Simulation summary

Formula	System	Functional	Remark	Result
reaction Ru(C2H4)Cp(CO)2* → RuCp(CO)2* + C2H4* on Ru(0001)	-	harmonic transition-state theory on RPBE//rev-vdW-DF2	the barrier may be far too high, as the path may not begin at the reactant's lowest pose	decadic logarithm of the forward rate coefficient in s⁻¹ at 200 °C 1.2; decadic logarithm of the forward rate coefficient in s⁻¹ at 300 °C 3.2; decadic logarithm of the forward rate coefficient in s⁻¹ at 400 °C 4.5; log10 of the reverse reaction rate per site in s⁻¹ at unit coverages and 300 °C -0.4
cyclo[C(CHCH)CHCHCHCHCH](ads) + O(ads) → cyclo[C(CHC)CHCHCHCHCH](ads) + OH(ads) on Mo(111)	-	harmonic transition-state theory on RPBE//rev-vdW-DF2	-	log10 of the site-normalized forward rate constant in s⁻¹ at unit coverages, 200 °C 9.2; log10 of the site-normalized forward rate constant in s⁻¹ at unit coverages, 300 °C 10.0; log10 of the site-normalized forward rate constant in s⁻¹ at unit coverages, 400 °C 10.5; log10 of the reverse reaction rate per site in s⁻¹ at unit coverages and 300 °C 8.1
C₂H₄* → CH₂CH* + H* on Rh(111) precovered with 4.0 CH/nm²	1.01 nm² cell	harmonic transition-state theory on optB88-vdW//rev-vdW-DF2	the same calculation in rev-vdW-DF2 missed its lab check on clean surfaces' barriers	decadic logarithm of the forward rate coefficient in s⁻¹ at 200 °C 9.0; decadic logarithm of the forward rate coefficient in s⁻¹ at 300 °C 9.6; decadic logarithm of the forward rate coefficient in s⁻¹ at 400 °C 10.0; log10 of the reverse reaction rate per site in s⁻¹ at unit coverages and 300 °C 9.2
Al(CH₃CH(CH₂)CH₃)(Cp)* → Al(Cp)* + CH₃CH(CH₂)CH₃* on Al/Co-terminated CoAl(110)	-	harmonic transition-state theory on r2SCAN+rVV10//rev-vdW-DF2	the same calculation in rev-vdW-DF2 missed its lab check on barriers; the program warned about an electronic state; a much lower path may exist; the slab's lower magnetic state isn't used	decadic logarithm of the forward rate coefficient in s⁻¹ at 200 °C -4.9; decadic logarithm of the forward rate coefficient in s⁻¹ at 300 °C -1.6; decadic logarithm of the forward rate coefficient in s⁻¹ at 400 °C 0.8